Calculated properties

At the PBE0-D3(BJ) level, the gas-phase reaction Si(nPr)Cl3 + NH3 → SiCl3(NH2) + C3H8 shows a modulus of the imaginary harmonic frequency of the transition structure of 1463 1/cm, a length of the N-H bond being cleaved at the first-order saddle point of 1.257 Å, a length of the Si-C bond being cleaved at the first-order saddle point of 2.238 Å, a d(C-H) of the forming bond in the transition state of 1.422 Å and a d(Si-N) of the forming bond in the transition state of 1.831 Å.
At the PBE0-D3(BJ) level, the gas-phase reaction AlH2(OEt) → AlH2(OH) + C2H4 shows a modulus of the imaginary harmonic frequency of the transition structure of 1932 1/cm, a length of the C-H bond being cleaved at the first-order saddle point of 1.384 Å, a length of the O-C bond being cleaved at the first-order saddle point of 1.890 Å and a d(O-H) of the forming bond in the transition state of 1.269 Å.
At the PBE0-D3(BJ) level, the gas-phase reaction Zn(C2H5)Br → ZnHBr + C2H4 shows a ν‡ (magnitude of the imaginary frequency) of 842 1/cm, a transition-state C–H bond length for the bond being broken of 1.679 Å, a transition-state Zn–C bond length for the bond being broken of 2.066 Å and a Zn–H distance in the transition state, forming bond of 1.663 Å.
At the PBE0-D3(BJ) level, the gas-phase reaction SeH(NEtMe) → Se + HNEtMe shows a modulus of the imaginary harmonic frequency of the transition structure of 1486 1/cm, a length of the Se-H bond being cleaved at the first-order saddle point of 1.570 Å, a length of the Se-N bond being cleaved at the first-order saddle point of 1.990 Å and a d(N-H) of the forming bond in the transition state of 1.436 Å.
At the PBE0-D3(BJ) level, the gas-phase reaction AlH2Br → AlBr + H2 shows a ν‡ (magnitude of the imaginary frequency) of 1311 1/cm, a shortest Al-H distance in the transition state (breaking bond) of 1.586 Å, a longest Al-H distance in the transition state (breaking bond) of 1.826 Å and a H–H separation in the transition state for the incipient bond of 1.408 Å.
According to ωB97M-V, the gas-phase reaction WBr4 + H2 → WHBr3 + HBr has a modulus of the imaginary harmonic frequency of the transition structure of 556 1/cm, a R(H-H) at the transition state, bond breaking of 1.136 Å, a length of the W-Br bond being cleaved at the first-order saddle point of 2.743 Å, a d(Br-H) of the forming bond in the transition state of 1.654 Å and a d(W-H) of the forming bond in the transition state of 1.744 Å.
At the PBE0-D3(BJ) level, the gas-phase reaction SiH2(NEt2)2 + H2O → SiH2(NEt2)(OH) + HNEt2 shows a modulus of the imaginary harmonic frequency of the transition structure of 1044 1/cm, a length of the O-H bond being cleaved at the first-order saddle point of 1.225 Å, a length of the Si-N bond being cleaved at the first-order saddle point of 1.866 Å, a d(N-H) of the forming bond in the transition state of 1.256 Å and a d(Si-O) of the forming bond in the transition state of 2.143 Å.
According to PBE0-D3(BJ), the gas-phase reaction Bi(NiPr2)3 → Bi(NHiPr)(NiPr2)2 + propene has a modulus of the imaginary harmonic frequency of the transition structure of 1202 1/cm, a length of the C-H bond being cleaved at the first-order saddle point of 1.648 Å, a length of the N-C bond being cleaved at the first-order saddle point of 1.554 Å and a d(N-H) of the forming bond in the transition state of 1.163 Å.
According to PBE0-D3(BJ), the gas-phase reaction As(OiPr)3 → As(OH)(OiPr)2 + propene has a modulus of the imaginary harmonic frequency of the transition structure of 1557 1/cm, a length of the C-H bond being cleaved at the first-order saddle point of 1.277 Å, a length of the O-C bond being cleaved at the first-order saddle point of 2.125 Å and a d(O-H) of the forming bond in the transition state of 1.399 Å.
At the PBE0-D3(BJ) level, the gas-phase reaction La(OiPr)3 + H2O → La(OH)(OiPr)2 + iPrOH shows a modulus of the imaginary harmonic frequency of the transition structure of 779 1/cm, a length of the O-H bond being cleaved at the first-order saddle point of 1.208 Å, a length of the La-O bond being cleaved at the first-order saddle point of 2.404 Å, a d(O-H) of the forming bond in the transition state of 1.215 Å and a d(La-O) of the forming bond in the transition state of 2.458 Å.
At the PBE0-D3(BJ) level, the gas-phase reaction GaMe2(NHiPr) → GaMe2(NH2) + propene shows a modulus of the imaginary harmonic frequency of the transition structure of 1285 1/cm, a length of the C-H bond being cleaved at the first-order saddle point of 1.663 Å, a length of the N-C bond being cleaved at the first-order saddle point of 1.557 Å and a d(N-H) of the forming bond in the transition state of 1.171 Å.
At the PBE0-D3(BJ) level, the gas-phase reaction RhCp(C2H4)2 + H2 → RhH(C2H4)2 + CpH shows a modulus of the imaginary harmonic frequency of the transition structure of 1099 1/cm, a R(H-H) at the transition state, bond breaking of 1.205 Å, a length of the Rh-C bond being cleaved at the first-order saddle point of 2.710 Å, a d(C-H) of the forming bond in the transition state of 1.444 Å and a d(Rh-H) of the forming bond in the transition state of 1.613 Å.
According to PBE0-D3(BJ), the gas-phase reaction Se(NiPr2)2 → Se(NHiPr)(NiPr2) + propene has a modulus of the imaginary harmonic frequency of the transition structure of 998 1/cm, a length of the C-H bond being cleaved at the first-order saddle point of 1.698 Å, a length of the N-C bond being cleaved at the first-order saddle point of 1.583 Å and a d(N-H) of the forming bond in the transition state of 1.138 Å.
At the PBE0-D3(BJ) level, the gas-phase reaction Sr(OiPr)2 → Sr(OH)(OiPr) + propene shows a modulus of the imaginary harmonic frequency of the transition structure of 462 1/cm, a length of the C-H bond being cleaved at the first-order saddle point of 1.719 Å, a length of the O-C bond being cleaved at the first-order saddle point of 1.552 Å and a d(O-H) of the forming bond in the transition state of 1.053 Å.
At the PBE0-D3(BJ) level, the gas-phase reaction Ge(iPr)Cl3 → GeHCl3 + propene shows a modulus of the imaginary harmonic frequency of the transition structure of 779 1/cm, a length of the C-H bond being cleaved at the first-order saddle point of 1.808 Å, a length of the Ge-C bond being cleaved at the first-order saddle point of 2.103 Å and a d(Ge-H) of the forming bond in the transition state of 1.638 Å.
According to PBE0-D3(BJ), the gas-phase reaction AlH2(iBu) → AlH3 + Me2C=CH2 has a modulus of the imaginary harmonic frequency of the transition structure of 676 1/cm, a length of the C-H bond being cleaved at the first-order saddle point of 1.746 Å, a length of the Al-C bond being cleaved at the first-order saddle point of 2.104 Å and a d(Al-H) of the forming bond in the transition state of 1.658 Å.